DFT results

DFT (PBE) run on (111) fcc Co surface, film 16.0 angstroms in thickness finished: calculated VBM–CBM gap = 0.0 eV [measured: bulk Co (A1, Fm-3m): band gap 0 eV (metallic, no gap)]
HSE06@PBE run on In2Te5 (space group Cmc2_1) finished: calculated VBM–CBM gap = 1.1 eV